{"compound": "K4SiCN4", "space_group": "C2/m", "method": "HSE06 hybrid DFT", "remark": "doubtful", "hole mass (harmonic mean over directions) [m_e]": 3.413}
{"compound": "YAlO3", "space_group": "R-3c", "method": "mTASK", "calculated band gap [eV]": 6.91}
{"compound": "ZnTi2N", "space_group": "P63/mmc", "method": "PET-MAD-S 1.6 (machine-learned potential)", "remark": "without LO-TO splitting", "top optical phonon [cm-1]": 614}
{"compound": "SiN2", "space_group": "Pa-3", "method": "AFQMC", "cohesive energy [eV/atom]": 5.488}
{"compound": "CdSrBaTeO6", "space_group": "Cm", "method": "DFT (PBEsol)", "density [g/cm³]": 6.596, "mean distance to the nearest neighbour [Å]": 2.100, "lattice constant a [Å]": 10.06, "lattice constant b [Å]": 5.818, "lattice constant c [Å]": 5.905, "β of the conventional cell [°]": 125.2}
{"compound": "In2GaAlP3Bi", "space_group": "Cm", "method": "r2SCAN meta-GGA", "lowest optical phonon at the zone centre (negative if imaginary) [cm⁻¹]": 52.63}
{"compound": "MgTaI4", "space_group": "R-3m", "method": "rVV10", "volume [Å³/atom]": 31.9}
{"compound": "BeZnTe2", "space_group": "R3m", "system": "-1.2% biaxial strain in the (0001) plane", "method": "DFT (PBEsol)", "calculated smallest direct gap [eV]": 2.023}
{"compound": "AlPd2Y", "space_group": "P63/mmc", "method": "HSE12", "calculated band gap [eV]": 0.00}
{"compound": "Cd4SSeTe2", "space_group": "R3m", "method": "HSE06 hybrid DFT", "calculated band gap [eV]": 0.91}
{"compound": "Nb8Ir", "space_group": "I4/mmm", "method": "DFT (PBEsol)", "remark": "without LO-TO splitting", "top optical phonon [cm-1]": 235}
{"compound": "RbKH2F4", "space_group": "I422", "system": "8 GPa", "method": "DFT-LDA", "lowest optical phonon at the zone centre (negative if imaginary) [cm⁻¹]": 48.62, "mean electronic relative permittivity": 2.188, "long-wavelength refractive index (mean over directions)": 1.479, "birefringence (extraordinary less ordinary index)": -0.013}